DFT results

r2SCAN run on TaW2B4 (010) surface (Immm), 8.0 Å film finished: density of states within about 0.2 eV of the Fermi level = 0.416 states/eV per atom
r2SCAN run on MgNiSi3 (I4mm), neutral Si-on-Mg antisite, 25-atom cell, from the pure elements finished: defect formation energy = 1.62 eV
rSCAN run on InAlO3 (100) surface (Pnma), 10.5 Å film finished: electron affinity = 4.65 eV
LDA run on Cd3AsCl2Br (Pm), neutral Cl vacancy (2-fold site), 28-atom cell, from the pure elements (remark: doubtful: it includes the strain energy of another functional's geometry) finished: defect formation energy = 3.41 eV